Calculated properties

crystal & symmetry & theory & result \\
\hline
GaMn$_2$Ge & I4mm & MACE-MPA-0 (machine-learned potential) & shear modulus (Hill average) 63.18 GPa; Young's modulus (Hill average) 157.8 GPa; elastic constant C11 172.7 GPa; elastic constant C12 35.04 GPa; elastic constant C13 87.47 GPa; elastic constant C33 203.1 GPa \\
Ta$_2$ZrSiC$_4$ & P3m1 & PET-OMat-S (machine-learned potential) & shear modulus (Hill average) 59.45 GPa; Young's modulus (Hill average) 160.3 GPa; elastic constant C11 275.2 GPa; elastic constant C12 117.2 GPa; elastic constant C13 129.0 GPa; elastic constant C33 286.9 GPa \\
Al$_2$Ga$_2$Co$_3$ & R$\bar{3}$m & SevenNet-0 (machine-learned potential) & shear modulus (Hill average) 46.71 GPa; Young's modulus (Hill average) 127.1 GPa; elastic constant C11 230.4 GPa; elastic constant C12 123.3 GPa; elastic constant C13 101.8 GPa; elastic constant C33 252.5 GPa \\
K2TeIBr3 & Fmm2 & HSE06 & shear modulus (Hill average) 4.35 GPa; Young's modulus (Hill average) 11.26 GPa; energy of mixing from K2TeI4 and K2TeBr4 in the I4/mmm structure 4.488 meV/atom; Poisson's ratio (Hill average) 0.293; longitudinal speed of sound in a polycrystal 2.085 km/s; transverse speed of sound in a polycrystal 1.129 km/s \\
Na$_3$Fr$_2$I$_5$ & C2/m & PET-MAD-S 1.6 (machine-learned potential) & shear modulus (Hill average) 5.92 GPa; Young's modulus (Hill average) 15.47 GPa; Poisson's ratio (Hill average) 0.306; longitudinal speed of sound in a polycrystal 2.228 km/s; transverse speed of sound in a polycrystal 1.177 km/s; elastic Debye temperature 110.4 K \\
LiSbS & P2$_1$/m & PBEsol & shear modulus (Hill average) 19.66 GPa; Young's modulus (Hill average) 48.81 GPa; Poisson's ratio (Hill average) 0.241; longitudinal speed of sound in a polycrystal 3.829 km/s; transverse speed of sound in a polycrystal 2.236 km/s; elastic Debye temperature 261.0 K \\
Pd$_2$SrSb & Pnma & PET-MAD-S 1.6 (machine-learned potential) & shear modulus (Hill average) 26.24 GPa; Young's modulus (Hill average) 71.17 GPa; Poisson's ratio (Hill average) 0.356; longitudinal speed of sound in a polycrystal 3.880 km/s; transverse speed of sound in a polycrystal 1.835 km/s; elastic Debye temperature 217.8 K \\
Cu$_2$NiFe & P4mm & EAM (force field) & shear modulus (Hill average) 51.60 GPa; Young's modulus (Hill average) 137.6 GPa; elastic constant C11 239.8 GPa; elastic constant C12 55.94 GPa; elastic constant C13 121.2 GPa; elastic constant C33 164.3 GPa \\
KCsTe & P4/nmm & r²SCAN & shear modulus (Hill average) 5.61 GPa; Young's modulus (Hill average) 14.70 GPa; elastic constant C11 21.80 GPa; elastic constant C12 5.39 GPa; elastic constant C13 10.48 GPa; elastic constant C33 20.90 GPa \\
AuScBaSe$_3$ & P2$_1$/m & PBEsol & shear modulus (Hill average) 23.94 GPa; Young's modulus (Hill average) 61.98 GPa; Poisson's ratio (Hill average) 0.294; longitudinal speed of sound in a polycrystal 3.447 km/s; transverse speed of sound in a polycrystal 1.861 km/s \\
AgKO$_2$ & P2/m & PBEsol & shear modulus (Hill average) 22.18 GPa; Young's modulus (Hill average) 58.16 GPa; Poisson's ratio (Hill average) 0.311; longitudinal speed of sound in a polycrystal 4.115 km/s; transverse speed of sound in a polycrystal 2.155 km/s; elastic Debye temperature 287.5 K \\
FeCo6Ni5 & Immm & PET-OMat-S (machine-learned potential) & shear modulus (Hill average) 88.03 GPa; Young's modulus (Hill average) 227.3 GPa; Poisson's ratio (Hill average) 0.291; longitudinal speed of sound in a polycrystal 5.785 km/s; transverse speed of sound in a polycrystal 3.142 km/s; elastic Debye temperature 470.6 K \\